Calculated properties

According to DFT (r2SCAN), the (11-1) face of La11Y12SbO24(O2)12 (space group Cm) (remark: may be polar) has a surface energy per unit area of 0.92 J/m^2. According to DFT (r2SCAN), the (21-31) surface of LiAu3Ga3 (space group R-3) has a WF of 3.93 eV. According to DFT (r2SCAN), PrHf2F11 (space group Ibam) (remark: 4f moments left out) has a net magnetic moment μ of 0.00 μB/atom. According to G0W0 for the filled bands (from r²SCAN, with r²SCAN's spin-orbit coupling), wolframite-type scandium tantalate has a computed Eg (G0W0) of 6.34 eV, a width of the uppermost valence-band manifold from G0W0 of 4.92 eV and a computed G₀W₀ quasiparticle gap less the width of the topmost group of valence bands of 1.42 eV. According to DFT (r2SCAN), the Co-Ga-Al compound Co11Ga24Al (space group I4/mmm) has an enthalpy of formation of -0.16 eV/atom. At the DFT (r2SCAN) level, bismuth tetroxide (space group C2/c) shows a STH level depth of 0.67 eV and an energy gain upon hole self-trapping of 0.17 eV. At the DFT (r2SCAN) level, Ba8ZrTi7O24 (barium zirconium titanium oxide) (space group I4mm) shows a net magnetic moment μ of 0.00 μB/atom. According to RPBE, the Ac-Ir-Ga compound AcIr3Ga2 (space group P6/mmm) has a H adsorption energy (RPBE) of -0.69 eV, an adsorption energy of CO calculated with the RPBE functional of -2.031 eV and a RPBE adsorption energy difference ΔE_H − ΔE_CO of 1.34 eV.